Computed values

La2PdPb6 (space group Fm-3m) by DFT (r2SCAN) -> formation energy from the elements -0.41 eV/atom
monoclinic PdNi<sub>2</sub> (space group P2/m) by DFT (r2SCAN) -> formation energy from the elements 0.04 eV/atom
Y2CI2 (space group R-3m) by HSE06+D3 -> formation energy from the elements -1.22 eV/atom
trigonal MgBa<sub>2</sub>H<sub>6</sub> (space group P-3m1) by r2SCAN+rVV10 -> formation energy from the elements -0.58 eV/atom
orthorhombic Al<sub>2</sub>Si<sub>34</sub>C<sub>35</sub>O (space group Pmm2) by DFT (r2SCAN) -> formation energy from the elements -0.34 eV/atom
monoclinic Ba<sub>22</sub>Rb<sub>2</sub>Si<sub>8</sub>O<sub>39</sub> (space group P2/m) by DFT (r2SCAN) -> formation energy from the elements -3.09 eV/atom
TaMoSi2N5 (space group P-6m2) by DFT (r2SCAN) -> formation energy from the elements -1.09 eV/atom
orthorhombic SnNiSm (space group Pnma) by DFT (r2SCAN) -> formation energy from the elements -0.69 eV/atom
Cs3RbLi3Te3 (space group P4/nmm) by r2SCAN+rVV10 -> formation energy from the elements -1.11 eV/atom
orthorhombic RuTh<sub>13</sub>SrS<sub>13</sub> (space group Cmcm) by r2SCAN+rVV10 -> formation energy from the elements -1.98 eV/atom
orthorhombic RuNb<sub>11</sub>Si<sub>24</sub> (space group C222) by DFT (r2SCAN) -> formation energy from the elements -0.51 eV/atom
tetragonal SnCaAs (space group P4/nmm) by DFT (PBEsol) -> formation energy from the elements -0.75 eV/atom
trigonal Th<sub>2</sub>CsTe<sub>3</sub> (space group P-3m1) by DFT (PBEsol) -> formation energy from the elements -1.16 eV/atom
cubic PtZrGe (space group F-43m) by DFT (r2SCAN) -> formation energy from the elements -1.13 eV/atom
witherite (barium carbonate) (space group Pnma) by DFT (r2SCAN) -> formation energy from the elements -2.45 eV/atom; vs measured: formation enthalpy = -291.3 kcal/mol (witherite, single crystal, 298 K)
monoclinic CuPt<sub>4</sub>Ba<sub>2</sub>Sb<sub>3</sub> (space group C2) by DFT (r2SCAN) -> formation energy from the elements -0.81 eV/atom